DFT results

Formula & Symmetry & Case & Functional & Remark & Result \\
\hline
CuAl$_{5}$ & Pmmm, orthorhombic & - & DFT (r2SCAN) & - & cell parameter a 2.750 Å; unit-cell edge length b 3.883 Å; c lattice constant 8.497 Å; ρ$_{calc}$ 3.632 g/cc; ⟨d$_{NN}$⟩ 2.710 Å; smallest interatomic separation 2.643 Å \\
AgIn & - & thin (100)-oriented layer, thickness ≈ 13 Å, indices referred to the ordered cell, Sn substituted for the outermost In & hybrid DFT (HSE06) & - & density of states within about 0.2 eV of the Fermi energy 0.357 states/eV per atom \\
Cu$_{2}$AgSn$_{3}$Sb$_{3}$ & R3, rhombohedral & - & hybrid DFT (HSE06) & doubtful: it includes the strain energy of another functional's geometry & energy of mixing ΔE$_{mix}$ (reference states: CuSnSb and AgSnSb, both in space group P3m1) 12.28 meV/atom \\
CuPt-ordered In$_{0.5}$Ga$_{0.5}$Sb & R3m, rhombohedral & neutral Li in an interstitial position (Li$_\text{i}$), 28-atom supercell, referenced to the pure elements & PET-MAD-S 1.6 (machine-learned potential) & - & defect formation enthalpy ΔH$_{f}$ -0.71 eV \\
Ti$_{2}$Cu$_{3}$Al$_{3}$ & Pmmm, orthorhombic & - & r²SCAN-L & - & density of states within about 0.4 eV of the Fermi energy 0.721 states/eV per atom \\
ordered InAs$_{0.2}$Sb$_{0.8}$ & C2/m, monoclinic & neutral vacancy on the Sb sublattice (V$_\text{Sb}$) (site 2 of 2), 30-atom supercell, referenced to the pure elements & DFT (r2SCAN) & doubtful: it includes the strain energy of another functional's geometry & defect formation enthalpy ΔH$_{f}$ 0.55 eV \\
Na$_{2}$LiAu$_{3}$ & P6$_{3}$/mmc, hexagonal & K at the Na position (K$_\text{Na}$), 1 out of 12 & GAM & - & substitution energy E$_{sub}$ 0.30 eV \\
trivanadium tetrasulfide (V$_{3}$S$_{4}$) & C2/m, monoclinic & (110) face, 15.3-Å-thick slab & SCAN+rVV10 & not the ground state; doubtful & density of states within about 0.2 eV of the Fermi energy 0.294 states/eV per atom; spin polarisation near the Fermi level 76.18 %; largest on-site spin moment 1.994 μ_B \\